First-principles data

Within r2SCAN+rVV10, C22H30N12NiO8 [P-1] is found to have an electron density of states mass of 4.0 m_e, an effective density of conduction states at 300 K of 2e+20 per cm³, a distance to the next conduction band of its spin of 0.13 eV, a distance to the conduction bottom of the other spin of 0.02 eV, a hole density of states mass of 12 m_e and an effective density of valence states at 300 K of 1e+21 per cm³.
Within r2SCAN+U, SrMg30CrO32 [P4/mmm] is found to have an electron density of states mass of 0.26 m_e, an effective density of conduction states at 300 K of 3.3e+18 per cm³, a distance to the next conduction band of its spin of 0.67 eV, a distance to the conduction bottom of the other spin of 0.12 eV, a hole mass of 43 m_e and a hole density of states mass of 8.0 m_e.
Within r2SCAN, TlP4N7 [Pmn2_1] is found to have an electron density of states mass of 1.5 m_e, an effective density of conduction states at 300 K of 4.5e+19 per cm³, a distance to the next conduction band of 0.10 eV, a hole mass of 1.5 m_e, a hole density of states mass of 4.1 m_e and an effective density of valence states at 300 K of 2e+20 per cm³.
BaCdPF [P4/nmm] was studied in r2SCAN, where its electron density of states mass equals 0.39 m_e, its effective density of conduction states at 300 K equals 6.2e+18 per cm³, its distance to the next conduction band equals 0.50 eV, its hole mass equals 0.63 m_e, its hole density of states mass equals 2.9 m_e and its effective density of valence states at 300 K equals 1.2e+20 per cm³.
Within r2SCAN, cubic double perovskite Sr2ZnWO6 is found to have an electron density of states mass of 4.8 m_e, an effective density of conduction states at 300 K of 2.6e+20 per cm³, a distance to the next conduction band of 0.36 eV, a hole mass of 0.82 m_e, a hole density of states mass of 8.9 m_e and an effective density of valence states at 300 K of 6.6e+20 per cm³.
Ca3CdCl8 [R-3m] was studied in r2SCAN+rVV10, where its electron density of states mass equals 0.53 m_e, its effective density of conduction states at 300 K equals 9.6e+18 per cm³, its distance to the next conduction band equals 1.53 eV, its hole mass equals 2.7 m_e, its hole density of states mass equals 5.3 m_e and its effective density of valence states at 300 K equals 3.1e+20 per cm³.
Na2TlNpBr6 [R3] was studied in r2SCAN+rVV10, where its electron density of states mass equals 17 m_e, its effective density of conduction states at 300 K equals 1.8e+21 per cm³, its distance to the next conduction band of its spin equals 0.10 eV, its distance to the conduction bottom of the other spin equals 0.77 eV, its hole density of states mass equals 14 m_e and its effective density of valence states at 300 K equals 1.3e+21 per cm³.
Hf2CoIrSb2 [Pm] was studied in r2SCAN, where its electron density of states mass equals 2.4 m_e, its effective density of conduction states at 300 K equals 9.2e+19 per cm³, its distance to the next conduction band equals 0.25 eV, its hole mass equals 0.86 m_e, its hole density of states mass equals 1.4 m_e and its effective density of valence states at 300 K equals 4.4e+19 per cm³.
KCoCrF6 [P-1] was studied in r2SCAN+U, where its electron density of states mass equals 7.8 m_e, its effective density of conduction states at 300 K equals 5.4e+20 per cm³, its distance to the next conduction band of its spin equals 0.46 eV, its distance to the conduction bottom of the other spin equals 0.00 eV, its hole mass equals 25 m_e and its hole density of states mass equals 18 m_e.
Within r2SCAN+U+rVV10, Cs3TlFe2Cl8 [C2] is found to have an electron density of states mass of 5.7 m_e, an effective density of conduction states at 300 K of 3.4e+20 per cm³, a distance to the next conduction band of its spin of 0.08 eV, a hole mass of 40 m_e, a hole density of states mass of 16 m_e and an effective density of valence states at 300 K of 1.6e+21 per cm³.
NaCdPS4 [I-4] was studied in r2SCAN+rVV10, where its electron density of states mass equals 0.94 m_e, its effective density of conduction states at 300 K equals 2.3e+19 per cm³, its distance to the next conduction band equals 0.79 eV, its hole mass equals 2.5 m_e, its hole density of states mass equals 4.7 m_e and its effective density of valence states at 300 K equals 2.6e+20 per cm³.
W2SeS3 [P-6m2] was studied in r2SCAN+rVV10, where its electron density of states mass equals 2.2 m_e, its effective density of conduction states at 300 K equals 8.1e+19 per cm³, its distance to the next conduction band equals 0.00 eV, its hole mass equals 0.74 m_e, its hole density of states mass equals 0.77 m_e and its effective density of valence states at 300 K equals 1.7e+19 per cm³.
Within r2SCAN, LiTaTeO6 [R3] is found to have an electron density of states mass of 1.4 m_e, an effective density of conduction states at 300 K of 4.1e+19 per cm³, a distance to the next conduction band of 1.93 eV, a hole mass of 4.0 m_e, a hole density of states mass of 9.9 m_e and an effective density of valence states at 300 K of 7.8e+20 per cm³.
Within r2SCAN, hexagonal Tb(OH)3 [P6_3/m] is found to have an electron density of states mass of 0.58 m_e, an effective density of conduction states at 300 K of 1.1e+19 per cm³, a distance to the next conduction band of 1.80 eV, a hole mass of 1.3 m_e, a hole density of states mass of 1.4 m_e and an effective density of valence states at 300 K of 4.2e+19 per cm³.
Within r2SCAN+rVV10, W2MoSe2S4 [P3m1] is found to have an electron density of states mass of 1.8 m_e, an effective density of conduction states at 300 K of 6.2e+19 per cm³, a distance to the next conduction band of 0.00 eV, a hole mass of 0.93 m_e, a hole density of states mass of 0.88 m_e and an effective density of valence states at 300 K of 2.1e+19 per cm³.
Within r2SCAN, BaMgSi [Pnma] is found to have an electron density of states mass of 0.98 m_e, an effective density of conduction states at 300 K of 2.4e+19 per cm³, a distance to the next conduction band of 0.22 eV, a hole mass of 0.38 m_e, a hole density of states mass of 1.9 m_e and an effective density of valence states at 300 K of 6.7e+19 per cm³.
C10H12S4 [P-1] was studied in r2SCAN+rVV10, where its electron density of states mass equals 4.8 m_e, its effective density of conduction states at 300 K equals 2.6e+20 per cm³, its distance to the next conduction band equals 0.19 eV, its hole mass equals 1.5 m_e, its hole density of states mass equals 1.7 m_e and its effective density of valence states at 300 K equals 5.6e+19 per cm³.
Cd(VO)2(PO4)2 [Fdd2] was studied in r2SCAN+U, where its electron density of states mass equals 7.5 m_e, its effective density of conduction states at 300 K equals 5.2e+20 per cm³, its distance to the next conduction band of its spin equals 0.00 eV, its distance to the conduction bottom of the other spin equals 0.86 eV, its hole mass equals 7.0 m_e and its hole density of states mass equals 7.0 m_e.
C7H8N6O2S [P-1] was studied in r2SCAN+rVV10, where its electron density of states mass equals 7.5 m_e, its effective density of conduction states at 300 K equals 5.1e+20 per cm³, its distance to the next conduction band equals 0.08 eV, its hole mass equals 13 m_e, its hole density of states mass equals 11 m_e and its effective density of valence states at 300 K equals 8.9e+20 per cm³.
Cs3BeCl5 [I4/mcm] was studied in r2SCAN+rVV10, where its electron density of states mass equals 0.39 m_e, its effective density of conduction states at 300 K equals 6.1e+18 per cm³, its distance to the next conduction band equals 0.70 eV, its hole mass equals 3.3 m_e, its hole density of states mass equals 14 m_e and its effective density of valence states at 300 K equals 1.3e+21 per cm³.
CsMnTiS3 [P-1] was studied in r2SCAN, where its electron density of states mass equals 3.2 m_e, its effective density of conduction states at 300 K equals 1.4e+20 per cm³, its distance to the next conduction band of its spin equals 0.12 eV, its distance to the conduction bottom of the other spin equals 0.03 eV, its hole mass equals 7.7 m_e and its hole density of states mass equals 6.6 m_e.
PbCrPaO6 [P312] was studied in r2SCAN, where its electron density of states mass equals 1.4 m_e, its effective density of conduction states at 300 K equals 4.1e+19 per cm³, its distance to the next conduction band of its spin equals 0.22 eV, its hole mass equals 5.0 m_e, its hole density of states mass equals 6.0 m_e and its effective density of valence states at 300 K equals 3.7e+20 per cm³.
AuF [I4_1/amd] was studied in r2SCAN, where its electron density of states mass equals 1.5 m_e, its effective density of conduction states at 300 K equals 4.5e+19 per cm³, its distance to the next conduction band equals 1.58 eV, its hole mass equals 1.8 m_e, its hole density of states mass equals 4.9 m_e and its effective density of valence states at 300 K equals 2.7e+20 per cm³.
C10H16CoN2O4S4 [P2_1/c] was studied in r2SCAN+rVV10, where its electron density of states mass equals 8.4 m_e, its effective density of conduction states at 300 K equals 6.1e+20 per cm³, its distance to the next conduction band of its spin equals 0.00 eV, its distance to the conduction bottom of the other spin equals 1.02 eV, its hole mass equals 11 m_e and its hole density of states mass equals 6.8 m_e.